We ran r2SCAN+rVV10//rev-vdW-DF2 on the elementary step CH₃CCH* → CH₃CC* + H* on the Al-terminated (110) surface of γ-TiAl (remark: the same calculation in rev-vdW-DF2 missed its lab check; the slab's lower magnetic state isn't used) and found that its energy barrier for the surface reaction from the adsorbed initial state is 0.56 eV and its transition-state energy relative to the gas-phase reactant is -2.08 eV.

We ran r2SCAN+rVV10 on aluminum and scandium co-doped monoclinic HfO₂ (P21/c) on 6.25% and 6.25% of cation sites respectively, with 3.12% of O sites vacant for charge compensation (stress-free, one quasi-random Hf28Al2Sc2O62 cell) (remark: not checked against measurements) and found that its shortest cell edge in the pseudocubic setting is 5.102 Å, its pseudocubic lattice parameter b_pc, with a_pc ≤ b_pc ≤ c_pc is 5.138 Å and its largest pseudocubic lattice parameter is 5.244 Å.

We ran ωB97M-V/SMD//B3LYP-D4 with no outer waters on [GaF(H₂O)₅]2+ in water (octahedral, singlet) and found that its intrinsic atomic orbital partial charge on gallium is 1.44 e, its IAO atomic charge of the fluorine ligand is -0.64 e, its mean IAO partial charge on the H₂O ligands is 0.24 e and its net atomic charge of the most positive H from IAO population analysis is 0.455 e.

We ran ωB97M-V//ωB97X-D3(BJ) on the dissociative attachment process e + Si₂H₅Cl → H⁻ + SiH₂ClSiH₂ in the gas phase (parent molecule: chlorodisilane) (remark: not checked against measurements) and found that its minimum energy thermochemically required for the reaction at 0 K is 3.01 eV.